Calculated properties

Formula & Space group & Case & Theory & Remark & Result & measured \\
\hline
PdRhF6 & R-3 & - & r2SCAN shifted to the HSE06 gap & - & refractive index extrapolated to infinite wavelength 2.65; electronic part of the relative permittivity (ε$_{el}$) 7.03; refractive index n (λ = 589 nm) 2.54; birefringence in the long-wavelength limit 0.814; birefringence Δn at 589 nm 1.501; direct absorption onset at α = 1 μm⁻¹ 1.60 eV & - \\
Ag7NiF12 & R-3 & - & r2SCAN+U & - & volume scaling exponent of the magnetic moment 0.05; bulk modulus (K) 22.5 GPa & - \\
Zr2MnPt3Si4 & P-4m2 & - & r²SCAN & - & DOS at the Fermi level (SOC included) 0.36 per eV per atom; cohesion energy calculated with SO coupling 5.75 eV/atom & - \\
Tl$_2$Cd$_3$Sb$_3$ & C2/m & - & r2SCAN+rVV10 & - & average Bader charge of Cd 0.32 e; average Bader charge of Tl 0.33 e; average Bader charge of Sb -0.54 e & - \\
Ga$_2$Pd$_3$Ca$_2$ & C2/m & - & r²SCAN & - & spectral extent of optical hyperbolicity 0.00 eV; interband ε$_2$ averaged over 800–2500 nm 35 & - \\
K4LaAc3Se8 & R-3m & - & r2SCAN+rVV10 & - & energy above hull (E$_{hull}$) 2 meV/atom; cohesive energy 4.66 eV/atom; volumetric mass density 4.99 g cm⁻³; heat of formation with spin-orbit effects included -2.092 eV/atom & - \\
ZrY$_3$Sb$_5$ & P6$_3$/mcm & - & r2SCAN+rVV10 & - & CIELAB lightness L* 79; redness (a*) -2; CIELAB b* 4; C*$_{ab}$ 4 & - \\
Al$_2$ZnAuCa & Imm2 & - & r²SCAN & - & Au 5d PDOS per atom integrated over occupied states 9.7; DOS-weighted average of E − E$_F$ over occupied Au 5d states -5.30 eV; Zn 3d PDOS per atom integrated over occupied states 10; DOS-weighted average of E − E$_F$ over occupied Zn 3d states -7.47 eV; Al 3p PDOS per atom integrated over occupied states 2.8; DOS-weighted average of E − E$_F$ over occupied Al 3p states -2.88 eV & - \\
TbLiTe$_2$ & P-3m1 & - & r2SCAN+rVV10 shifted to the HSE06 gap & 4f levels left out & calculated optical absorption onset relative to E$_g$ 0.84 eV; direct absorption onset at α = 10 μm⁻¹ 2.46 eV; direct absorption coefficient at 589 nm 0.00 per μm; maximum theoretical PV efficiency for a 0.5-micrometer-thick absorber (direct absorption only) 9.2 % & - \\
GaSc$_4$SbO & Cmcm & 121Sb Mössbauer parameters & r²SCAN & - & Sb IS vs. InSb 1.90 mm/s; quadrupole coupling eQV_zz at the Sb site 1.49 mm/s; V$_{zz}$ at the Sb nucleus -3.40 ×10²¹ V/m²; (V$_{xx}$ − V$_{yy}$)/V$_{zz}$ at the Sb site 0.12 & - \\
CdSb (cadmium antimonide) & Pbca & - & r2SCAN+rVV10 & - & rigidity modulus 21.9 GPa; E 57.2 GPa; Poisson's ratio ν 0.31; volumetric mass density 6.74 g cm⁻³; bulk modulus (K) 49.3 GPa; Ranganathan–Ostoja-Starzewski anisotropy index 0.31 & density = 6.92 g/cm³ (300 K) \\
TaSr$_3$LiO$_6$ & R-3c & - & r²SCAN & - & size of the Sr NMR quadrupolar coupling C$_Q$ 30.9 MHz; maximum strontium nuclear quadrupole resonance (NQR) frequency 4.93 MHz; V$_{zz}$ at the Ta nucleus -2.35 ×10²¹ V/m²; (V$_{xx}$ − V$_{yy}$)/V$_{zz}$ at the Ta site 0.00; size of the Ta NMR quadrupolar coupling C$_Q$ 180 MHz; maximum tantalum nuclear quadrupole resonance (NQR) frequency 38.7 MHz & - \\
Sn$_2$Ag$_2$Ca$_2$Ba & R-3m & 119Sn Mössbauer parameters & r²SCAN & - & Sn Mössbauer isomer shift with respect to CaSnO$_3$ or SnO$_2$ 1.76 mm/s; electric quadrupole splitting at the tin nucleus 0.15 mm/s; V$_{zz}$ at the Sn nucleus -1.78 ×10²¹ V/m²; (V$_{xx}$ − V$_{yy}$)/V$_{zz}$ at the Sn site 0.00 & - \\
CuSr$_2$Ge$_2$ & C2/m & - & r²SCAN & - & Cu 3d PDOS per atom integrated over occupied states 9.8; DOS-weighted average of E − E$_F$ over occupied Cu 3d states -2.89 eV; Ge 4s PDOS per atom integrated over occupied states 1.6; DOS-weighted average of E − E$_F$ over occupied Ge 4s states -8.10 eV; Ge 4p PDOS per atom integrated over occupied states 3.7; DOS-weighted average of E − E$_F$ over occupied Ge 4p states -1.86 eV & - \\
InCuY$_2$Te$_4$ & Cmcm & - & r2SCAN+rVV10 & - & minimum copper–tellurium bond distance d$_{min}$ 2.62 Å; minimum yttrium–tellurium bond distance d$_{min}$ 3.02 Å; minimum indium–tellurium bond distance d$_{min}$ 3.30 Å & - \\
HfMnRu2 & P4/mmm & - & r²SCAN & - & mean atomic volume 15 Å³/atom & - \\